First-principles data

amorphous oxide with a metal composition of In:Ga:Zn = 1:3:6, O atom (bonded to 2 Ga and 2 Zn at 1.87 to 2.13 Å), quenched sample no. 1, free of defects; r2SCAN with semicore states (remark: such values missed their lab check; a learned potential made the glass); ¹⁷O NMR quadrupolar coupling parameter C_Q: 4.20 MHz
fluorinated (-111) surface of monoclinic HfO2 with 18.3 F atoms per nm², reaction Hf(C2H5)2* + F* + Zn(C2H5)2(g) → Hf(C2H5)3* + ZnF(C2H5)(g) at a top Hf atom (originally bonded to already come out onto the surface, 6.3 Å from its site, and has 6 F), rebuilt surface geometry, in-plane cell area 1.31 nm²; rev-vdW-DF2//r2SCAN+rVV10 (remark: not checked against measurements; the surface has many rebuilt forms, and lower ones may exist; the surface is metastable, as it has a lower form); energy of reaction for ligand uptake: 1.29 eV